Simulation summary

Mg2Si(110) slab (Fm-3m), 11.2-Å-thick slab; PBE (remark: doubtful: it includes the strain energy of another functional's geometry); surface energy per unit area 0.8 J m-2
MgZn2S3 (P3m1); PBEsol; average volume per atom 20 Å^3/atom
zinc-blende InSb (F-43m), (110) surface, 14.1 Å film; PBE; E_vac − E_VBM 4.5 eV [experimental value: ionisation energy = 4.77 eV (single crystal, (110) face, 300 K, p-type, 5e14 cm-3, photoelectric emission)]
Be3SSe2TeZn(010) slab (Cm), 3.8-Å-thick slab; PBE; surface energy per unit area 0.6 J m-2